Simulation summary

In the lab, ScN (phase not stated) shows a density of 4.21 g/cm³ (theoretical density, cubic). DFT (PBE) predicts that scandium(III) nitride (P63/mmc, #194) (optimized from the NiAs prototype) has a crystal density of 4.131 g/cm^3, a mean NN distance of 2.282 Å, a length of lattice vector a of 3.150 Å, a unit-cell edge length c of 5.517 Å and a shortest Sc nearest-neighbor distance of 2.282 Å.

DFT (PBEsol) predicts that VCo2Si6 (P-3m1, #164) has a crystal density of 4.666 g/cm^3, a mean NN distance of 2.297 Å, a length of lattice vector a of 3.623 Å, a unit-cell edge length c of 10.56 Å and a ⟨dNN⟩ (V site, 8-fold coordination) of 2.573 Å.

DFT (PBEsol) gives InGa3Sb4 (P-4m2, #115) a crystal density of 5.596 g/cm^3, a mean NN distance of 2.677 Å, a length of lattice vector a of 4.398 Å, a unit-cell edge length c of 12.44 Å and a ⟨dNN⟩ (Sb site, 4-fold coordination) of 2.695 Å.

DFT (PBEsol) gives ScBN2 (P4/mmm, #123) a crystal density of 3.812 g/cm^3, a mean NN distance of 2.086 Å, a length of lattice vector a of 2.951 Å, a unit-cell edge length c of 4.191 Å and a ⟨dNN⟩ (B site, 6-fold coordination) of 2.089 Å.